Simulation summary

crystal  system  method  remark  result
amorphous In-Ga-Zn oxide (In:Ga:Zn = 5:1:6)  O atom (bonded to 2 In, 1 Ga and 1 Zn; 2.86 Å from the defect) at an O vacancy holding one H (charge +1; as H on metal; the missing O was bonded to 3 In and 1 Ga; nearest metals Ga at 1.7 Å, In at 2.4 Å, In at 2.4 Å, In at 2.8 Å and Zn at 3.5 Å)  r2SCAN meta-GGA  such values missed their lab check; a learned potential made the glass; the sign means little, as η is near 1  ¹⁷O C_Q 2.68 MHz; ηQ 0.90
amorphous-phase Ga2O3  O atom (bonded to 3 Ga at 1.84 to 2.06 Å), defect-free quenched configuration #7  r2SCAN with semicore states  such values missed their lab check; a learned potential made the glass  ¹⁷O C_Q 5.13 MHz
non-crystalline In–Ga–Zn oxide with [In]:[Ga]:[Zn] = 1:4:1  O atom (neighbours Ga at 1.97 Å (which has 4 O), Zn at 2.00 Å (5 O), Ga at 2.04 Å (5 O), In at 2.16 Å (6 O); H at 2.25 Å; 2.25 Å from the defect) at interstitial H (charge -1; as H on metal; nearest metals Ga at 1.6 Å, Ga at 1.8 Å, Zn at 2.8 Å, Ga at 3.1 Å and In at 3.2 Å)  LAK on r2SCAN geometries  such values missed their lab check; a learned potential made the glass; usually not the lowest form at this charge  ¹⁷O C_Q 2.98 MHz; ηQ 0.35
non-crystalline In–Ga–Zn oxide with [In]:[Ga]:[Zn] = 3:2:1  O atom (of a hydroxyl; neighbours Zn at 2.01 Å (which has 5 O), Zn at 2.09 Å (6 O), Zn at 2.40 Å (6 O); H at 0.965 Å; 0.97 Å from the defect) at interstitial H (charge -1; as a hydroxyl; nearest metals Zn at 2.4 Å, Zn at 2.6 Å, Ga at 2.7 Å, In at 2.7 Å and In at 3.0 Å)  LAK on r2SCAN geometries  such values missed their lab check; a learned potential made the glass; metals trap two of the electrons, and in HSE06 such forms are almost never as stable as charge +1; includes a lasting rearrangement of the glass  ¹⁷O C_Q -6.77 MHz; ηQ 0.23
non-crystalline In–Ga–Zn oxide with [In]:[Ga]:[Zn] = 2:3:1  O atom (bonded to 1 In, 1 Ga and 1 Zn at 1.87 to 2.14 Å), defect-free quenched configuration #7  LAK on r2SCAN geometries  such values missed their lab check; a learned potential made the glass  ¹⁷O C_Q -4.19 MHz
a-In-Ga-O (cation ratio In:Ga = 1:5)  O atom (bonded to 1 In and 2 Ga; 1.62 Å from the defect) at an O vacancy holding two H (charge +2; as one H on metal and a hydroxyl; the missing O was bonded to 3 Ga; nearest metals Ga at 1.8 Å, Ga at 2.1 Å, Ga at 2.1 Å, Ga at 3.1 Å and Ga at 3.6 Å)  r2SCAN meta-GGA  such values missed their lab check; a learned potential made the glass  ¹⁷O C_Q 4.00 MHz; ηQ 0.30
a-In-Zn-O (cation ratio In:Zn = 1:2)  O atom (bonded to 2 In and 2 Zn; 3.43 Å from the defect) at an O vacancy holding one H (charge +1; as H on metal; the missing O was bonded to 5 Zn; nearest metals Zn at 1.9 Å, Zn at 2.0 Å, Zn at 2.1 Å, Zn at 2.4 Å and Zn at 2.5 Å)  HSE06 on r2SCAN geometries  such values missed their lab check; a learned potential made the glass  ¹⁷O C_Q -2.29 MHz
a-Ga-Zn-O (cation ratio Ga:Zn = 2:1)  O atom (bonded to 2 Ga and 1 Zn; 3.77 Å from the defect) at an O vacancy (charge +2; the missing O was bonded to 2 Ga and 1 Zn; nearest metals Ga at 1.9 Å, Ga at 2.0 Å, Zn at 2.0 Å, Zn at 3.2 Å and Ga at 3.3 Å)  LAK on r2SCAN geometries  such values missed their lab check; a learned potential made the glass; includes a lasting rearrangement of the glass  ¹⁷O C_Q 4.56 MHz
non-crystalline In–Ga–Zn oxide with [In]:[Ga]:[Zn] = 10:1:1  O atom (bonded to 2 In and 1 Zn; 3.44 Å from the defect) at an O vacancy with one H 2.5 Å away (charge -1; as H on metal; the missing O was bonded to 3 In and 1 Ga; the metals nearest to the vacant site are Ga at 1.6 Å, In at 2.1 Å, In at 2.2 Å, In at 2.4 Å and In at 3.6 Å)  r2SCAN meta-GGA  such values missed their lab check; a learned potential made the glass; the structure isn't a minimum in HSE06; metals trap two of the electrons, and in HSE06 such forms are almost never as stable as charge +1  ¹⁷O C_Q 3.68 MHz; ηQ 0.34
a-In-Ga-O (cation ratio In:Ga = 1:2)  O atom (bonded to 2 In and 1 Ga; 3.34 Å from the defect) at interstitial H (charge +1; as a hydroxyl; nearest metals In at 2.5 Å, In at 2.5 Å, In at 2.7 Å, Ga at 2.7 Å and Ga at 2.7 Å)  HSE06 on r2SCAN geometries  such values missed their lab check; a learned potential made the glass  ¹⁷O C_Q 5.72 MHz
a-In-Zn-O (cation ratio In:Zn = 5:1)  O atom (of a hydroxyl; neighbours In at 2.24 Å (which has 6 O), In at 2.30 Å (6 O), In at 2.32 Å (5 O); H at 0.973 Å; 0.97 Å from the defect) at interstitial H (charge -1; as a hydroxyl; nearest metals In at 2.6 Å, In at 3.0 Å, In at 3.0 Å, In at 3.3 Å and In at 3.3 Å)  LAK on r2SCAN geometries  such values missed their lab check; a learned potential made the glass; the structure isn't a minimum in HSE06; it may ionize in a larger cell; metals trap two of the electrons, and in HSE06 such forms are almost never as stable as charge +1; includes a lasting rearrangement of the glass  ¹⁷O C_Q -7.04 MHz; ηQ 0.23
a-Ga-Zn-O (cation ratio Ga:Zn = 5:1)  O atom (neighbours Ga at 1.82 Å (which has 4 O), Ga at 1.84 Å (5 O), Ga at 2.31 Å (5 O); 3.41 Å from the defect) at an O vacancy holding one H (charge +1; as H on metal; the missing O was bonded to 3 Ga; nearest metals Ga at 1.6 Å, Ga at 1.9 Å, Ga at 2.3 Å, Ga at 3.2 Å and Ga at 3.6 Å)  HSE06 on r2SCAN geometries  such values missed their lab check; a learned potential made the glass; includes a lasting rearrangement of the glass  ¹⁷O C_Q 5.71 MHz; ηQ 0.46